Crystal; Symmetry; System; Method; Remark; Result; lab value
In; Pm-3m, #221; -; r2SCAN+SOC; -; "density of states within about 0.2 eV of the Fermi energy 0.533 states/eV per atom; average band velocity magnitude at EF 13.62 10⁵ m/s"; -
VWS3Se; P3m1; -; r2SCAN+rVV10; -; net magnetic moment μ 0.15 μB per atom; -
As3N5; Imm2; -2.4% biaxial strain in the (100) plane; SevenNet-0 (machine-learned potential); -; "E_strain 5.992 meV per atom; mean in-plane stress σ∥ (positive = tensile) -3.562 GPa"; -
PF5; P6_3/mmc, #194; -; rev-vdW-DF2; doubtful; directional harmonic mean hole mass ⟨1/mh*⟩⁻¹ 8.499 m_e; -
TiO2; Pnma, #62; (001)-plane biaxial strain: +1.5%; GFN1-xTB (tight binding); doubtful: it relaxed to a cell whose proportions differ from the given one's by over 8%; electron effective mass m* 2.20 m_e; unstrained TiO2 (anatase, I41/amd): electron mass 1 m_e (single crystal)
MgI2; R-3m, #166; -; vdW-DF; -; minimum optical phonon frequency ω_min at the Γ point (imaginary modes negative) 61.94 1/cm; -
NiPtFeMn; Pmm2, #25; (001)-plane biaxial strain: -0.5%; MACE-MPA-0 (machine-learned potential); -; "E_strain 0.738 meV per atom; mean in-plane stress σ∥ (positive = tensile) -1.797 GPa"; -
InMn3Ti3Sb; Amm2, #38; -; AM05; doubtful; net magnetic moment μ 0.56 μB per atom; -
Ga2PtLi; Fm-3m, #225; -; GGA-PBE; -; minimum optical phonon frequency ω_min at the Γ point (imaginary modes negative) 125.8 1/cm; -
ordered Mg0.25Cd0.75S0.5Se0.5; Amm2, #38; (010)-plane biaxial strain: +2.4%; GGA-PBEsol; -; "directional harmonic mean hole mass ⟨1/mh*⟩⁻¹ 0.277 m_e; E_strain 7.373 meV per atom; mean in-plane stress σ∥ (positive = tensile) 2.017 GPa"; -
K3SbTe4; I-43m, #217; -; PBE+D4; without LO-TO splitting; highest phonon wavenumber at q = 0 (without LO–TO splitting) 177 1/cm; -
WVO5; Pmn2_1, #31; -; GGA-PBE; -; net magnetic moment μ 0.14 μB per atom; -
ordered ZnS0.25Se0.75; Pmm2, #25; -; rev-vdW-DF2; -; "lattice constant a 3.616 angstrom; b-axis lattice constant 3.633 angstrom; c 12.66 angstrom; theoretical density 5.298 g/cm^3; avg. NN distance rNN 2.511 angstrom"; -
BaNb3O6; R3m; +0.5% uniaxial strain along [0001]; GGA-PBEsol; -; theoretical VBM–CBM gap 0.00 eV; -
ZrSnPb2O6; P4/mmm, #123; -; HSE06@PBE; -; theoretical minimum vertical band gap 3.567 eV; -
zinc-blende BP; F-43m; -1.5% uniaxial strain along [111]; GFN1-xTB (tight binding); -; "E_strain 3.076 meV per atom; longitudinal stress in uniaxial tension (+) or compression (−) -5.539 GPa"; -
HfAl2PbO6; I-42m, #121; -; HSE06@PBE; -; theoretical VBM–CBM gap 3.74 eV; -
SiTeO4; Cmmm; -; LDA; doubtful: the gap is so narrow that the bands may be inverted; directional harmonic mean hole mass ⟨1/mh*⟩⁻¹ 0.475 m_e; -
cubic PbCsF3; Pm-3m, #221; -; CHGNet 0.3.0+D3(BJ) (machine-learned potential); without LO-TO splitting; highest phonon wavenumber at q = 0 (without LO–TO splitting) 211 1/cm; -
ScLaPbO4; I4mm, #107; uniaxial [001] strain of +3%; GGA-PBE; -; theoretical VBM–CBM gap 1.94 eV; -
HfSiO4; C2, #5; constrained to the TiSiO4 lattice; r²SCAN; -; theoretical minimum vertical band gap 5.345 eV; -
ZrTi7N4; Cm; +2% biaxial strain in the (001) plane; LDA; -; density of states within about 0.4 eV of the Fermi energy 0.553 states/eV per atom; -
Y2ScAlN4; R3m; -; MACE-MPA-0 (machine-learned potential); -; mean atomic volume 12.4 Å³/atom; -
Mo3Fe3Ga2C2; P-4m2; -; MACE-MPA-0 (machine-learned potential); without LO-TO splitting; highest phonon wavenumber at q = 0 (without LO–TO splitting) 646 1/cm; -